DFT results

According to DFT (PBEsol), the iron boride Fe3B (Cmcm) (using the Re3B cell parameters) has a magnetic moment per atom of 1.78 Bohr magnetons per atom.